Calculated properties

alpha-CaF2, Pt_i migration, path: the lowest for long-range travel, charge 0; r2SCAN meta-GGA (remark: a rival form or path lies close; it may have changed its form; not checked against measurements); migration energy at -2% biaxial strain in the (001) plane for the most favorable orientation 0.771 eV